Compound  Case  Functional  Remark  Result
reaction Ru(CH2CHCHCH2)(PhEt)* → Ru(PhEt)* + CH2CHCHCH2* on Ru(0001) precovered with 7.5 CO per nm²  1.59 nm² cell, PhEt: ethylbenzene  RPBE//rev-vdW-DF2  a lower path may have been missed; only an estimate, as no saddle converged  E_TS − E(gas-phase reactant) 3.43 eV
reaction MoCp(CO)2(NO)* → Mo(cyclo[CCHCHCHCH])(CO)2(NO)* + H* on Mo(110) precovered with 6.8 O per nm²  1.75 nm² surface supercell  RPBE//rev-vdW-DF2  the barrier may be too high, as the path starts above the reactants' lowest state  E_TS − E(gas-phase reactant) -0.77 eV; transition-state destabilization relative to the clean surface, both energies referenced to the gas (positive = less stable) 0.43 eV